Calculated properties

formula	space group	system	theory	remark	work function [eV]	experiment
TaSeTe	#156	2D sheet, 4-layer slab	rev-vdW-DF2	doubtful	4.79	-
(0 1 0)-oriented TaNb2W2Mo surface	#38	4.5 Å thick layer	HSE06	-	4.58	-
(1 1 0)-oriented LiMgPtSb surface	#216	4.6 Å thick layer	rMS-RPBEl	-	3.36	-
(11-20)-oriented ZrCuGa surface	#187	10.4 Å thick layer	r²SCAN	-	4.31	-
(0 1 0)-oriented CaPtAl surface	#57	7.5 Å thick layer	r²SCAN	-	3.23	-
(1 0 0)-oriented ZrRuPdGa surface	#119	4.2 Å thick layer	HSEsol	-	4.00	-
(0001)-oriented 9R Li surface	#166	14.9 Å thick layer	r²SCAN	-	3.30	Li (bcc, Im-3m): work function 2.9 eV (polycrystal, field emission)
(1 1 1)-oriented Zr2Ir6B surface	#225	18.6 Å thick layer	HSEsol	-	5.39	-
(0001)-oriented Ca2Pd6Sn surface	#164	17.9 Å thick layer	r²SCAN	-	4.50	-
(0 1 0)-oriented CoPt5 surface	#65	5.8 Å thick layer	N12	-	5.19	-
(1 0 0)-oriented Sc5PSe4 surface	#87	17.0 Å thick layer	r²SCAN	-	2.88	-
(10-11)-oriented PbRu2O6 surface	#162	13.4 Å thick layer	r²SCAN	-	5.77	-
IrCo	P-3m1	(10-10) surface, 9.2 Å film	GGA-PBEsol	-	5.28	-
(10-10)-oriented La6ZnBi2 surface	#189	15.0 Å thick layer	HSE06	-	2.72	-
(11-20)-oriented AuIn2Sn2Sb surface	#166	10.8 Å thick layer	r²SCAN	-	4.21	-
Hf3PtAl3Ge2	P-62m	(10-10) surface, 5.9 Å film	r²SCAN+SOC	-	3.60	-
NbMoS4	#59	2D sheet, 1-layer	HSE06+D3(BJ)	-	6.25	-
(1 0 0)-oriented BaAuIn2Ge surface	#107	7.0 Å thick layer	r²SCAN+SOC	-	3.67	-
(1 0 1)-oriented La3Cu4P4O2 surface	#139	7.9 Å thick layer	HSE06	-	4.30	-
ordered Hf0.75Ti0.25Te2	#166	2D sheet, 2-layer slab	HSE06+D3(BJ)	-	4.85	-
(11-20)-oriented Ba2AgSi surface	#160	9.1 Å thick layer	BEEF-vdW	-	2.76	-
Ag4Cu	-	(001) film, about 11 Å thick ({103} on the underlying tetragonal axes), with Au for the outermost Ag	r²SCAN	-	4.83	-
Mg3Ir2PdIn3	-	(10-10) film, about 13 Å thick (on the ordered crystal's own axes)	r²SCAN	-	4.16	-
(1 1 0)-oriented Sr5Ca2 surface	#12	10.6 Å thick layer	GGA-PBEsol	-	2.62	-
(1 1 0)-oriented ordered RuGe0.5Si0.5 surface	#225	8.4 Å thick layer	GGA-PBEsol	-	4.92	-
Ti4AlSb	C2/m	(110) surface, 6.8 Å film	r²SCAN	-	3.47	-
(1 1 0)-oriented YAg8 surface	#139	12.4 Å thick layer	HSE06	-	3.98	-
(1 0 0)-oriented Ba2SrAg surface	#62	8.5 Å thick layer	HSEsol	-	2.25	-
ordered SnS1.2Se0.8	-	arsenic-for-sulfur substitution (site 2 of 3) in a sheet, 1/12 substitution	LDA	doubtful	6.45	-
(1 0 0)-oriented NiCu2Al surface	#119	9.1 Å thick layer	r²SCAN	-	4.57	-
TiNiAl2	P3m1	(11-20) surface, 9.8 Å film	BEEF-vdW	-	3.84	-
(1 0 0)-oriented Ni6SiS2 surface	#107	6.9 Å thick layer	SG4	-	4.65	-